First-principles data

| Crystal | Symmetry | Case | Theory | Remark | Result |
|---|---|---|---|---|---|
| zinc rhodium fluoride ZnRhF6 | R-3, #148 | (10-10) facet, slab thickness = 7.2 Å | PET-OMat-S (machine-learned potential) | - | surface energy σ 0.7 J/m² |
| ordered WSe0.75Te1.25 | P3m1, #156 | As substitutional on Te (site 3 of 5), sublattice concentration 1/15 | SOGGA11 | doubtful: it includes the strain energy of another functional's geometry | substitutional energy 0.7 eV |
| Ca3Pt8In | R3m | Sn substituting for In, 1 in 4 | r2SCAN | - | electronic density of states near the Fermi level (within about 0.4 eV) 0.461 states/eV per atom |
| magnesium nickel silicide Mg2Ni3Si | R-3m, #166 | neutral Ni antisite on the Si site, 24-atom host supercell | HSEsol | - | electronic density of states near the Fermi level (within about 0.4 eV) 0.371 states/eV per atom |
| Hf2CN4 | P-3m1 | Zr substituting for Hf, 1 in 8 | HSE06 | - | calculated width of the largest electronic gap close to EF 3.456 eV; calculated energy gap between occupied and unoccupied states 3.456 eV |
| LaYAl2O6 | Imm2 | - | vdW-DF-cx | doubtful: it includes the strain energy of another functional's geometry | mixing energy relative to LaAlO3 and YAlO3 in the Imma structure 15.71 meV atom⁻¹ |
| intermetallic Y3NiIn2Ga3 | P31m, #157 | Zn substitutional on Ga, sublattice concentration 1/9 | r2SCAN | - | electronic density of states near the Fermi level (within about 0.4 eV) 0.354 states/eV per atom |
| BaMn2C2 | I4/mmm | (101) surface, 10.2 Å film | PBEsol | - | electronic density of states near the Fermi level (within about 0.2 eV) 0.710 states/eV per atom; spin polarization around the Fermi energy -19.55 %; maximum atom-resolved spin moment 1.347 μB |